TlSr₂BiO₅ (thallium strontium bismuth oxide) (Immm, orthorhombic) by LMBJ => hole effective mass m_h* harmonically averaged over directions 1.345 m_0
RbHg₂ScTe₄ (rubidium mercury scandium telluride) (I222, orthorhombic), +0.75% shear deformation between [010] and [100] by GLLB-SC => hole effective mass m_h* harmonically averaged over directions 1.351 m_0
TlH2N (P21/m) by r2SCAN-L => hole effective mass m_h* harmonically averaged over directions 0.869 m_0
ZnSi₂O₅ (C2/c, monoclinic) by DFT (PBEsol) => hole effective mass m_h* harmonically averaged over directions 2.049 m_0
CaAl₂S₄ (calcium aluminum sulfide) (I422, tetragonal), +0.8% axial strain in the [100] direction by TASK (remark: doubtful) => hole effective mass m_h* harmonically averaged over directions 1.149 m_0
hemusite (MoSnCu₆S₈), at 4 gigapascals by DFT (PBEsol) => hole effective mass m_h* harmonically averaged over directions 0.385 m_0
Mg₅SSeTe₃ (R3m, rhombohedral) by r2SCAN meta-GGA => hole effective mass m_h* harmonically averaged over directions 0.559 m_0
Ba₂BiTaO₆ (barium bismuth tantalum oxide) (R-3, rhombohedral) by WC (remark: doubtful) => hole effective mass m_h* harmonically averaged over directions 0.410 m_0
CdRbCO₃F (P-6m2, hexagonal) by r2SCAN meta-GGA (remark: doubtful) => hole effective mass m_h* harmonically averaged over directions 5.448 m_0
C₃H₃IN₂O₃ (P2₁/m, monoclinic) by DFT-LDA (remark: doubtful) => hole effective mass m_h* harmonically averaged over directions 1.698 m_0
ordered Zr₀.₅Ti₀.₅O₂ (Pmmm, orthorhombic) by rSCAN => hole effective mass m_h* harmonically averaged over directions 2.234 m_0
ScTeCl (Pmmn) by DFT-LDA (remark: doubtful) => hole effective mass m_h* harmonically averaged over directions 0.301 m_0
SrBa₃Ge₂O₆ (P-3m1, trigonal), (10-10) plane strained biaxially by +1% by rev-vdW-DF2 => hole effective mass m_h* harmonically averaged over directions 0.938 m_0
C₄H₄GaI₃N₂ (P-1, triclinic) by r2SCAN+D4 (remark: doubtful) => hole effective mass m_h* harmonically averaged over directions 2.216 m_0
MgBe₃Te₄ (magnesium beryllium telluride) (P-43m, cubic) by DFT (PBEsol) => hole effective mass m_h* harmonically averaged over directions 0.334 m_0, Voigt–Reuss–Hill shear modulus 26.41 GPa, Hill-averaged Young's modulus 67.88 GPa, c11 78.82 GPa, c12 39.61 GPa
C₂₆H₁₀F₄S₄ (P2₁/c, monoclinic) by r2SCAN+D3(BJ) => hole effective mass m_h* harmonically averaged over directions 4.868 m_0
InAl₂P₃ (indium aluminum phosphide) (C2/m, monoclinic), at 1 gigapascals by DFT (PBEsol) (remark: doubtful) => hole effective mass m_h* harmonically averaged over directions 0.334 m_0
CuC6F5 (Cmcm) by optPBE-vdW (remark: doubtful) => hole effective mass m_h* harmonically averaged over directions 1.373 m_0
Cs4Rb4ZnHgBi4 (C2/m), at 1 GPa by DFT (PBEsol) (remark: doubtful) => hole effective mass m_h* harmonically averaged over directions 0.967 m_0
AuVF₆ (gold vanadium fluoride) (R-3, rhombohedral) by DFT (PBEsol) (remark: doubtful) => hole effective mass m_h* harmonically averaged over directions 1.215 m_0
C₆H₆F₈O₆ (C2/c, monoclinic), at 4 gigapascals by rVV10 => hole effective mass m_h* harmonically averaged over directions 2.077 m_0
SbB₄N₅ (I-4, tetragonal) by r2SCAN meta-GGA => hole effective mass m_h* harmonically averaged over directions 1.318 m_0
Cu2ZnSiSe2Te2 (C2) by PBEsol+U => hole effective mass m_h* harmonically averaged over directions 0.233 m_0
C₆H₁₈Cr₂N₁₂ (R-3, rhombohedral), -1.6% axial strain in the [1-100] direction by HSE06 hybrid DFT (remark: doubtful) => hole effective mass m_h* harmonically averaged over directions 5.900 m_0